First-principles data

Formula  Case  Method  Remark  Energy relative to 0.75 anatase TiO2 + 0.25 rutile GeO2 [meV per formula unit]
periodically repeated stack of (100)-oriented TiO$_2$ and GeO$_2$ layers on a common anatase lattice  3/1 cation-layer stacking, stress-free  HSE06 on r2SCAN+rVV10 geometries  not checked against measurements  74.3